{"compound": "cubic Co20Ni3B6", "space_group": "Fm-3m", "system": "(111) slab", "method": "r2SCAN", "surface energy per unit area [J m-2]": 2.44}
{"compound": "tetragonal V5Si3", "system": "(111) slab", "method": "r2SCAN", "surface energy per unit area [J m-2]": 2.59}
{"compound": "rhombohedral Fe3RhGe4", "space_group": "R3", "system": "(3-1-21) slab", "method": "r2SCAN", "surface energy per unit area [J m-2]": 1.18}
{"compound": "hexagonal Mn4GaGe", "space_group": "P-6m2", "system": "(10-10) slab", "method": "r2SCAN", "surface energy per unit area [J m-2]": 1.38}
{"compound": "Cs2MnVSe4", "space_group": "P4222", "system": "(001) surface", "method": "r2SCAN+rVV10", "surface energy per unit area [J m-2]": 0.35}
{"compound": "orthorhombic Bi2Fe2O7", "space_group": "Ima2", "system": "(110) slab", "method": "r2SCAN", "surface energy per unit area [J m-2]": 0.68}
{"compound": "tetragonal Hf2Si", "space_group": "I4/mcm", "system": "(112) slab", "method": "r2SCAN", "surface energy per unit area [J m-2]": 2.39}
{"compound": "orthorhombic Na3FeAs2", "space_group": "Ibam", "system": "(141) slab", "method": "r2SCAN", "surface energy per unit area [J m-2]": 0.51}
{"compound": "La2Be2GeSi", "space_group": "P-6m2", "system": "(10-12) surface", "method": "r2SCAN", "surface energy per unit area [J m-2]": 1.16}
{"compound": "orthorhombic Ca2NiSi3", "space_group": "Fmmm", "system": "(012) slab, NSP calculation", "method": "r2SCAN", "surface energy per unit area [J m-2]": 1.10}
{"compound": "trigonal CdZnSnBiSbTe", "space_group": "P3m1", "system": "(0001) slab", "method": "r2SCAN+rVV10", "surface energy per unit area [J m-2]": 0.36}
{"compound": "monoclinic Cu2HgSiTe2S2", "space_group": "C2", "system": "(101) slab", "method": "r2SCAN", "surface energy per unit area [J m-2]": 0.34}
{"compound": "cubic Zr3NbNi2", "space_group": "Fd-3m", "system": "(211) slab, NSP calculation", "method": "r2SCAN", "surface energy per unit area [J m-2]": 2.10}
{"compound": "cubic K16LiCaV8Mn6H48", "space_group": "Fm-3m", "system": "(100) slab", "method": "r2SCAN+rVV10", "surface energy per unit area [J m-2]": 0.54}
{"compound": "orthorhombic FrNdCdPo2Te", "space_group": "Cmcm", "system": "(011) slab", "method": "r2SCAN+rVV10", "surface energy per unit area [J m-2]": 0.40}
{"compound": "Rb6PbMgSc4S12", "space_group": "P-1", "system": "(02-1) surface", "method": "r2SCAN", "surface energy per unit area [J m-2]": 0.29}
{"compound": "tetragonal V5O12", "space_group": "I-4", "system": "(120) slab", "method": "r2SCAN", "remark": "perhaps lowered by a distortion", "surface energy per unit area [J m-2]": 0.43}
{"compound": "α-Na2PtO3", "space_group": "C2/c", "system": "(101) slab", "method": "r2SCAN", "surface energy per unit area [J m-2]": 1.15}
{"compound": "tetragonal Mn2CuGa", "space_group": "P4/mmm", "system": "(001) slab", "method": "r2SCAN", "surface energy per unit area [J m-2]": 1.66}
{"compound": "orthorhombic Rb2AuBi", "space_group": "Cmcm", "system": "(100) slab", "method": "r2SCAN+rVV10", "surface energy per unit area [J m-2]": 0.24}
{"compound": "rhombohedral Ti2MoFe6", "space_group": "R-3m", "system": "(10-11) slab", "method": "r2SCAN", "surface energy per unit area [J m-2]": 2.59}
{"compound": "triclinic Sr2Ca2MnTiGe2O12", "space_group": "P1", "system": "(101) slab", "method": "r2SCAN", "surface energy per unit area [J m-2]": 1.28}
{"compound": "hexagonal MoAl5", "space_group": "P6322", "system": "(20-21) slab", "method": "r2SCAN", "surface energy per unit area [J m-2]": 1.69}
{"compound": "tetragonal LaMn2Ge2H", "space_group": "I4mm", "system": "(112) slab", "method": "r2SCAN", "surface energy per unit area [J m-2]": 0.79}
{"compound": "HfMn", "space_group": "Pm-3m", "system": "(210) surface", "method": "r2SCAN", "remark": "perhaps lowered by a distortion", "surface energy per unit area [J m-2]": 1.71}
{"compound": "cubic perovskite SrCoO3", "space_group": "Pm-3m", "system": "(110) surface", "method": "r2SCAN", "surface energy per unit area [J m-2]": 0.95}
{"compound": "tetragonal KCoO2", "space_group": "I-42d", "system": "(213) slab", "method": "r2SCAN", "surface energy per unit area [J m-2]": 0.61}
{"compound": "Hf3Ti2N6", "space_group": "C2/m", "system": "(131) surface", "method": "r2SCAN", "surface energy per unit area [J m-2]": 1.30}
{"compound": "monoclinic CsEuYF7", "space_group": "Cm", "system": "(100) slab", "method": "r2SCAN+rVV10", "remark": "may be polar", "surface energy per unit area [J m-2]": 0.56}
{"compound": "CsCl-type TiTc", "system": "(310) slab", "method": "r2SCAN", "surface energy per unit area [J m-2]": 2.82}
{"compound": "NaCaBiO4", "space_group": "Pnma", "system": "(010) surface", "method": "r2SCAN", "surface energy per unit area [J m-2]": 1.01}
{"compound": "rhombohedral Mn2O3", "space_group": "R-3", "system": "(0001) slab", "method": "r2SCAN+U", "surface energy per unit area [J m-2]": 0.86}